r²SCAN run on Ni at the Ir/TiN coincidence phase boundary with (111) planes facing each other and Ti-terminated TiN, one solute atom per 1.02 nm², matched at 16:13 surface cells, rotated by 13.9°, TiN strained by 0.8% and 0.8% (remark: not checked against measurements; an idealized interface, with no sites tried inside the TiN; the conductor would break within itself first) finished: free-surface segregation energy from a substitutional site in bulk Ir (negative if bound) (solute on the TiN fracture surface) = 0.11 eV
HSE06 on r2SCAN+rVV10 geometries run on HfO2 in the antipolar Pbca structure, dual-substituted on the cation sublattice with 12.5% Ga and 12.5% Ta, stress-free, one quasi-random Hf24Ga4Ta4O64 cell (remark: not checked against measurements) finished: highest filled level relative to the polar Pca21 phase's (aligned at the anions) = -0.09 eV, lowest empty level relative to the polar Pca21 phase's (aligned at the anions) = -0.16 eV
rev-vdW-DF2//r2SCAN+rVV10 run on initially bare Mo(110), after adsorbing 1.2 S per nm², reaction H2S(g) → S(surface) + H2(g), 0.84 nm² cell (remark: r2SCAN+rVV10 missed its lab check) finished: mean reaction energy (from zero up to this coverage) = -2.99 eV
transition-state theory with Eckart tunneling on PBE0-D3(BJ)//ωB97X-D3(BJ) run on the gas-phase reaction Si(CH3)3(OCH3) + Si(NH2)(OSiH3)3 → Si(CH3)3(NHSi(OSiH3)3) + CH3OH, second reactant: a molecular model of an amino group on oxide; surface modeled: silicon oxynitride (remark: not checked against measurements) finished: log10 of the rate constant in cm³ molecule⁻¹ s⁻¹ (100 °C, high-pressure limit) = -37.6, log10 of the rate constant in cm³ molecule⁻¹ s⁻¹ (200 °C, high-pressure limit) = -33.6, log10 of the rate constant in cm³ molecule⁻¹ s⁻¹ (300 °C, high-pressure limit) = -30.9, log10 of the rate constant in cm³ molecule⁻¹ s⁻¹ (400 °C, high-pressure limit) = -29.0
LAK on r2SCAN geometries run on indium zinc oxide (amorphous, 1 In per 1 Zn), Zn atom (bonded to 4 O; 3.92 Å from the defect) at interstitial H (charge +1; as a hydroxyl; nearest metals Zn at 2.3 Å, Zn at 2.5 Å, In at 2.6 Å, Zn at 2.9 Å and In at 2.9 Å) (remark: such values missed their lab check; a learned potential made the glass) finished: quadrupole coupling C_Q of ⁶⁷Zn = 34.7 MHz
r2SCAN on r2SCAN+rVV10 geometries run on hydroxylated monoclinic HfO2(-111), with 2.3 terminal OH and 2.3 bridging OH per nm², As atom (bonded to 3 H, and to Hf of the surface) of intact adsorbed AsH3, coverage 0.76 per nm² finished: Bader charge of As (ground state) = 0.72 e, Bader charge of As (with the core hole, counting its charge) = 0.56 e, adsorbate's gain of Bader electrons with the core hole (which overstates the charge transfer) = 0.18
r²SCAN run on 4H-SiC in No. 186, substitutional O impurity at the C site adjacent to O in an interstitial position, 4H polytype, charge +2, Cs symmetry, local vibrational mode: the highest of 2, an asymmetric C-O-Si stretch finished: harmonic wavenumber = 1153 cm-1, harmonic wavenumber (¹⁸O in place of ¹⁶O at both of the defect's O) = 1108 cm-1
PBE0-D3(BJ) run on gas-phase reaction SiH3Me → SiHMe + H2 finished: magnitude of the transition state's imaginary frequency = 1051 cm-1, shortest Si-H distance in the transition state (breaking bond) = 1.535 Å, longest Si-H distance in the transition state (breaking bond) = 1.661 Å, H-H distance in the transition state (forming bond) = 1.094 Å
HSE06 on r2SCAN geometries run on amorphous In-Zn oxide (In:Zn = 1:2), In atom (neighbours O at 2.05, 2.07, 2.08 and 2.30 Å; nearest metal Zn at 2.86 Å; 2.09 Å from the defect) at an O vacancy (charge +1; the missing O was bonded to 2 In and 1 Zn; nearest metals Zn at 1.7 Å, In at 2.1 Å, In at 2.1 Å, Zn at 2.9 Å and Zn at 3.2 Å) (remark: not checked against measurements; a learned potential made the glass; this method's Ga and In couplings were 30 to 70% too small in two measured radicals; the isotropic part lacks core polarization; this form is never the stable one in HSE06) finished: isotropic ¹¹⁵In hyperfine coupling = 751 MHz, principal ¹¹⁵In hyperfine value (smallest in size) = 700 MHz, principal ¹¹⁵In hyperfine value (middle in size) = 701 MHz, principal ¹¹⁵In hyperfine value (largest in size) = 852 MHz
r²SCAN run on sapphire (Al2O3), substitutional Ru impurity at the Al site, net spin 2 μB at charge -3 and 1 μB at charge -4, in a metastable form at charge -3 (remark: one charge is never the lowest (negative U); an unsure charge correction; from an extrapolated curve; such values missed their lab check) finished: relaxation energy (charge -4, from the geometry of charge -3) = 3.00 eV
ωB97X-D3(BJ) run on gaseous SiF3(dmp), name: (3-dimethylaminopropyl)trifluorosilane finished: shortest Si-F distance (center to ligand) = 1.609 Å, longest Si-F distance (center to ligand) = 1.626 Å, Si-C distance (center to ligand) = 1.872 Å, Si-N distance = 2.230 Å, smallest C-Si-F angle = 97 degrees, largest C-Si-F angle = 126 degrees
ωB97M-V/SMD//B3LYP-D4 with 12 explicit outer waters run on [IrCl4(H2O)2] (solvent: water), octahedral, doublet finished: total intrinsic atomic orbital charge on the outer waters = 0.37 e